Crystal; System; Functional; Internuclear distance of the carbon-hydrogen bond [Å]; d_min(C–C) [Å]; Maximum C–C bond length [Å]; Internuclear distance of the carbon-lanthanum bond [Å]; Height relative to the topmost heavy atom of the surface before adsorption [Å]
α-cristobalite SiO2(101) surface with 4.9 single silanol groups per nm²; "C atom (bonded to H, 2 C and La; one of 12 alike) of intact adsorbed La(iPrCp)3, coverage = 0.61/nm2"; r2SCAN+rVV10; 1.08; 1.41; 1.42; 2.87; 2.5